## fluorinated α-Al$_2$O$_3$ (0001) surface with an F coverage of 15.3 nm⁻², reaction Al(SCH3)* + 2 F* → Al vacancy + AlF2(SCH3)(g) at a top Al atom (originally bonded to 3 O and 3 F), 1.37 nm² surface cell
rev-vdW-DF2//r2SCAN+rVV10 results
remark: not checked against measurements
energy to desorb the etch product: 3.13 eV

## Ge$_4$Se$_3$S [No. 2], niobium dopant on a germanium site (NbGe), chemically ordered alloy, 2i lattice site, coordination shell of 1 S and 2 Se with mean radius 2.53 Å
r2SCAN+rVV10 results
minimum Nb–S interatomic distance in charge state -1: 2.54 Å
Nb dopant offset from the lattice site at q = -1: 0.78 Å
minimum Nb–S interatomic distance in charge state -2: 2.53 Å
Nb dopant offset from the lattice site at q = -2: 0.82 Å

## clean Ir(111) surface, band of the twist of CH2 bonded to C and Ir (mixed with the bend of CH bonded to two C, Ir and Pt; one mode per cell) at the reacting site after the step Pt(MeCp)Me3 → C9H15Pt* + H* (Pt(MeCp)Me3 dissociates at a C-H bond of the ring's methyl), cell area 1.0 nm²
r2SCAN+rVV10 results
remark: the product may have lower forms
band composition (share of the assigned motion): 29 %

## bare anatase TiO2(101), surface Ti atom (bonded to 5 O, and to F of the adsorbate; 0.7 Å below the adsorbate-free surface's top heavy atom; one of 2 alike) beside intact adsorbed ClF3, coverage 0.86 per nm²
r2SCAN ΔSCF on r2SCAN+rVV10 geometries results
remark: its lab check passed, but had no case like this; at best metastable, as a reacted form is lower; less sure for a transition metal in a compound
XPS chemical shift of Ti 2p3/2 from the substrate component: 0.00 eV
initial-state Ti 2p3/2 chemical shift referenced to the substrate signal: -0.22 eV
final-state component of the Ti 2p3/2 CLS (referenced to the substrate line): 0.22 eV